[vdW-DF3-opt2] MoBaS₄ (I4₁/a, tetragonal): net magnetic moment μ = 0.00 Bohr magnetons per atom
[r2SCAN] CuPd₂As₆ (Pca2₁, orthorhombic): net magnetic moment μ = 0.00 Bohr magnetons per atom
[r2SCAN] Y₃LaO₆ (R3, rhombohedral): net magnetic moment μ = 0.00 Bohr magnetons per atom
[r2SCAN] Mo₅NbSi₂ (P4̄m2, tetragonal): net magnetic moment μ = 0.00 Bohr magnetons per atom
[r2SCAN] L12 CuPd₃: net magnetic moment μ = 0.00 Bohr magnetons per atom
[r2SCAN] SrGe (P21/c): net magnetic moment μ = 0.00 Bohr magnetons per atom
[HSE06] AlGaLuGdO₆ (P2₁, monoclinic) (remark: the magnetic order is undecided): net magnetic moment μ = 0.00 Bohr magnetons per atom
[r2SCAN] Y3Zr2Pt3 (P63/mcm) (remark: the magnetic order is undecided): net magnetic moment μ = 0.12 Bohr magnetons per atom
[r2SCAN+rVV10] YPb₆Te₇ (R3̄, rhombohedral): net magnetic moment μ = 0.00 Bohr magnetons per atom
[HSE06] MoLa₂O₆ (I4̄2m, tetragonal): net magnetic moment μ = 0.00 Bohr magnetons per atom
[r2SCAN+rVV10] Ir4As3Se5 (R3) (remark: the magnetic order is undecided): net magnetic moment μ = 0.01 Bohr magnetons per atom
[r2SCAN] Al₄ScRbCTeSe₅ (Cm, monoclinic): net magnetic moment μ = 0.00 Bohr magnetons per atom
[r2SCAN] RuPb₂I₆ (P3̄1m, trigonal): net magnetic moment μ = 0.00 Bohr magnetons per atom
[r2SCAN+U] Cu₈SrBa₁₆Te₇O₄₈ (P4/mmm, tetragonal) (remark: the magnetic order is undecided): net magnetic moment μ = 0.00 Bohr magnetons per atom
[HSE06] CaSr₃Ba₂Si₂O₁₀ (Pmc2₁, orthorhombic): net magnetic moment μ = 0.00 Bohr magnetons per atom
[r2SCAN] CoCr2O6 (P42/mnm): net magnetic moment μ = 0.33 Bohr magnetons per atom